At the ωB97X-D3(BJ) level, gaseous GaMe(OH)⁻ (singlet, anion of: hydroxo(methyl)gallium) shows a ZPE of 1.275 eV, a lowest vibrational frequency in the harmonic approximation of 41 cm⁻¹ and a largest harmonic wavenumber of 3896 cm⁻¹. According to RPBE-D3//r2SCAN+rVV10, the WF6/monoclinic ZrO2(-111) adsorption system, bare surface (coverage 0.75 per nm², intact) (remark: not checked against measurements; at best metastable, as a reacted form is lower in r2SCAN+rVV10) has an adsorbate binding energy E_b (more negative = stronger binding) of -1.51 eV. According to DFT (r2SCAN), an O atom (bonded to 2 In and 2 Zn; 3.67 Å from the defect) (the higher in shift of 2 such) at interstitial H (charge -1; as H on metal; nearest metals Zn at 1.6 Å, In at 2.0 Å, Zn at 2.8 Å, Zn at 3.5 Å and Zn at 3.6 Å) in amorphous phase of In-Ga-Zn-O with 2:1:2 cation stoichiometry (remark: not checked against measurements; a learned potential made the glass; usually not the lowest form at this charge; without the cell's charged background, about 0.2 eV higher per unit of positive charge; with the core hole its sign may differ) has an O 1s XPS binding energy shift (initial-state approximation) referenced to the mean of all O sites in the defect-free film of 0.40 eV and an O 1s binding energy shift without final-state effects, relative to the same atom in the absence of the defect of 0.00 eV. At the LAK + Boltzmann transport with a constant relaxation time level, V2IrB2 (space group Pnnm) (r2SCAN structure, axes c < a < b) (remark: the same calculation in r2SCAN missed its lab check on Hall coefficients for a constant mean free path; a component's sign depends on the scattering that is assumed; so anisotropic that a polycrystal's value can lie far from the mean) shows a low-field ordinary Hall constant at 295 K for a field applied along the a direction (positive if hole-like) of -2.36 ×10⁻¹⁰ m³/C, an ordinary Hall coefficient R_0 at 295 K in a weak field parallel to b (negative for electron-like carriers) of -0.432 ×10⁻¹⁰ m³/C, an ordinary weak-field Hall coefficient at 295 K with the field along the c axis (negative for electron-like carriers) of -1.11 ×10⁻¹⁰ m³/C and a 295 K ordinary Hall coeff. (low field, avg. over directions, − for electrons, + for holes) of -1.30 ×10⁻¹⁰ m³/C. According to rev-vdW-DF2, *CH3N(C)CH2 + *O → *CH3N(C)CH + *OH on W(110) has a transition-state C–H bond length for the bond being broken of 1.55 angstrom, a length of the forming H-O bond in the transition state of 1.21 angstrom, a modulus of the imaginary harmonic frequency of the transition structure on a rigid slab of 1359 cm⁻¹, a net QTAIM charge on the adsorbate in the transition state of -2.09 e and a ZPE correction to E_a,fwd of -0.14 eV. At the rev-vdW-DF2 level, an antiparallel bilayer of PtSe2 on HfSe2 in AbC AcB stacking (sites lettered from the bottom, anions in capitals, strained to a common lattice) (remark: not checked against measurements) shows a valence-band maximum (VBM) vs. vacuum above the slab of -5.689 eV and an E_C − E_vac,top of -5.241 eV. According to r2SCAN+rVV10//rev-vdW-DF2, the NH2 adlayer on the N-terminated ε-TaN(10-11) surface (1.12 nm² cell) (remark: not checked against measurements; at best metastable in rev-vdW-DF2; a forced packing, past saturation) has an average formation energy per adsorbate at a coverage of 14.3 nm⁻², relative to gas-phase NH3 and H2 of -0.38 eV. According to ωB97M-V/SMD//B3LYP-D4 with no outer waters and a literature proton hydration energy, the dissociation of aqueous [HfF(OH)(H2O)5]²⁺ into [HfF(OH)2(H2O)4]⁺ and H⁺ (remark: this method missed its lab check; the method's mean absolute error on like measurements is 4.1 log units) has an acid ionization constant (pK_a) at 25 °C of -1.5 and a standard free energy of reaction (ΔG°_r, 25 °C) of -8.4 kJ mol⁻¹. At the RPBE + defect scattering theory level, off-center substitutional F at the Ti site in TiSi (space group Pnma) (remark: not checked against measurements; only the initial slope, as a whole at.% may add far less; another form has nearly the same energy) shows a Δρ_0,avg/c in the dilute limit of 97.9 μΩ cm per at.%. According to ωB97X-D3(BJ), gaseous PH2(vinyl) (name: vinylphosphine) has a net Hirshfeld charge on the P atom of 0.06 e, a Hirshfeld charge on each terminal H atom bonded to the central P of -0.01 e and a vinyl ligand charge (Hirshfeld) of -0.05 e. At the harmonic transition-state theory on RPBE//rev-vdW-DF2 level, the reaction cyclo[CH2CH2CH2CHCHCH]* → chd* + H* on Si-terminated tetragonal WSi2(112) (chd: 1,3-cyclohexadiene) (remark: the barrier may be too low, as DFT didn't follow the whole path) shows a log10 of the rate constant of the forward reaction in s⁻¹ at 200 °C of 4.6, a log10 of the rate constant of the forward reaction in s⁻¹ at 300 °C of 5.9, a log10 of the rate constant of the forward reaction in s⁻¹ at 400 °C of 6.9 and a log10 of the reverse rate coefficient in s⁻¹ per surface site at 300 °C, for unit coverages of the reacting species of 3.6. At the LAK on r2SCAN geometries level, an O atom (bonded to 1 In, 1 Ga and 1 Zn; 2.97 Å from the defect) at an O vacancy holding one H (charge +1; as H on metal; the missing O was bonded to 3 In and 1 Zn; nearest metals Zn at 2.1 Å, In at 2.1 Å, In at 2.6 Å, In at 2.8 Å and Ga at 3.0 Å) in amorphous form of InGaZnO4 (remark: such values missed their lab check; a learned potential made the glass; the structure isn't a minimum in HSE06) shows a C_Q (e²qQ/h) of ¹⁷O of 4.77 MHz. At the ωB97M-V//ωB97X-D3(BJ) level, the gas-phase dissociation SiF(OH)⁻ → Si(OH)⁻ + F (remark: not checked against measurements; more diffuse functions might bind the anion more; the ion is at best metastable) shows a 0 K dissociation energy of 6.13 eV. According to ωB97M-V//ωB97X-D3(BJ), the gas-phase dissociative electron attachment e⁻ + MoCp(allyl)(CO)2 → MoCp(CO)2 + allyl⁻ (remark: not checked against measurements) has a reaction threshold energy from thermochemistry at 0 K of 2.88 eV. At the LAK + Boltzmann transport with a constant mean free path level, Mg2Ir5AlB2 (space group P4/mbm) (r2SCAN structure) (remark: the same calculation in r2SCAN missed its lab check; a component's sign depends on the scattering that is assumed; so anisotropic that a polycrystal's value can lie far from the mean) shows a low-field ordinary Hall constant at 295 K for a field applied along the a direction (positive if hole-like) of 3.26 ×10⁻¹⁰ m³/C, an ordinary weak-field Hall coefficient at 295 K with the field along the c axis (negative for electron-like carriers) of -0.369 ×10⁻¹⁰ m³/C and a 295 K ordinary Hall coeff. (low field, avg. over directions, − for electrons, + for holes) of 2.05 ×10⁻¹⁰ m³/C. At the r2SCAN+rVV10//rev-vdW-DF2 level, the CH3OH* fragmentation step giving CH3* + OH* on a NiAl(110) slab with an Al/Ni mixed termination (remark: not checked against measurements) shows a Δ_rE for separately adsorbed species of -0.61 eV.